First-principles data

compound; system; functional; shortest adsorbate–surface O–Mo distance (O of the adsorbate, Mo of the surface) [angstrom]; height of the precursor's Mo relative to the undisturbed layer's topmost non-H atom [angstrom]; q_Bader of the adsorbed molecule [e]
pristine Mo(110); "MoO2Cl2 adsorbed on a full inhibitor layer of (diethylamino)trimethylsilane (bound by SiMe3(NEt2) → C4H10N* + SiC3H9*; 1.3 per nm²), slab cell with a surface area of 1.54 nm²"; r2SCAN+rVV10; 2.03; 0.6; -0.89